Within PBE, F_N in rocksalt ZrN (1-in-16 replacement) is found to have an average DOS within approximately ±0.4 eV of the Fermi level of 0.333 states/eV per atom.
Within r²SCAN, Y_Hf (next to 2 N and 4 O) in Hf3N2O3 (space group Cmcm) (1-in-12 replacement) is found to have a computed maximum bandgap in the neighbourhood of the Fermi energy of 3.845 eV and a computed HOMO-LUMO gap of 0.000 eV.
Neutral Si_Zr (site 1 of 2) in Zr2GeSiO8 (space group I-4) (24-atom supercell, elemental reference states) was studied in WC (remark: doubtful: it includes the strain energy of another functional's geometry), where its ΔE_f equals 6.84 eV.
In experiments on bulk SnS2 (CdI2 type (C6), P-3m1), the smallest direct gap is 2.88 eV (direct transition, optical absorption). Within PBEsol+D3(BJ), a 2D form of 4H-SnS2 (2-layer) is found to have a computed lowest direct bandgap of 1.510 eV.
Within PET-OMat-S (machine-learned potential), Sn5Si2Ge3 (space group R3m) is found to have a cell volume per atom of 29.3 Å³ per atom.
Within PBE+D3(BJ), a sheet of 3R-NbS2 (space group R3m) (1 layer) is found to have a workfunction of 6.04 eV.
Within PBE, the (100) surface of YNi2B2C (space group I4/mmm) (3.5 Å film) is found to have a workfunction of 4.29 eV.
Within LDA, the LuOF(0001) surface (space group R-3m) (thickness t = 12.4 Å) is found to have an electron affinity of 2.30 eV.
Within PBE, LuBiAl2O6 (space group R3) is found to have a computed maximum bandgap in the neighbourhood of the Fermi energy of 3.003 eV and a computed HOMO-LUMO gap of 3.003 eV.
the CoNiGeSi(010) surface (space group Pmc21) (thickness t = 17.5 Å) was studied in PBEsol, where its workfunction equals 4.40 eV.
LiLaVO4 (space group P4/nmm) was studied in PBE, where its cell volume per atom equals 12.0 Å³ per atom.
the alpha-PbO2-type GeO2(001) surface (thickness t = 9.6 Å) was studied in SCAN, where its valence band maximum below the vacuum level equals 7.99 eV.